Computed values

Crystal & Case & Theory & Remark & Isotropic hf interaction constant a of ⁶⁹Ga [MHz] & Ga-69 dipolar hyperfine constant A$_{dip}$ (A∥ = A$_{iso}$ + 2A_dip) [MHz] \\
\hline
monoclinic Ga$_{2}$O$_{3}$ & Mo at the Ga position (Mo$_{\mathrm{Ga}}$), charge 0, spin 3/2, on the Ga site with 6 O at a mean 2.00 Å, about Cs symmetry, nucleus: Ga with 4 O at 1.83 to 1.87 Å, 3.43 Å from the atom with the most spin, mean of 2 alike & r2SCAN on HSE06 geometries & the isotropic part lacks core polarization; in a test radical the isotropic part was over 25% off the all-electron value & 15.9 & 0.68 \\